DFT results

triclinic Ge2SiO4(BO3) in P1 / a fit to the RPA's screening (on r²SCAN's bands) / range-separation parameter of the model dielectric function 1.33 Å⁻¹
tetragonal Tl2Po2O5 in I-4m2 / r²SCAN+rVV10 / theoretical density 8.65 g/cm3 / energy relative to the most stable decomposition products 139 meV/atom / cohesion energy 3.52 eV per atom